Simulation summary

The band of the O-H stretch of weakly hydrogen-bonded OH bonded to Si (the lower in wavenumber of 2 such; one mode per cell) at the reacting site before the step O-SiMe3* + AlMe2(OiPr) → O-AlMe(OiPr)* + SiMe4 (earlier: SiMe3(NMe2) binds at O-H and loses NMe2 as HNMe2) on α-cristobalite SiO2(101) slab bearing 4.9 single silanols (≡Si-OH) per square nanometer of surface (in-plane cell area of 1.6 nm²) was studied in PBEsol (remark: such values missed their lab check in r2SCAN+rVV10), where its harmonic wavenumber equals 3491 cm-1.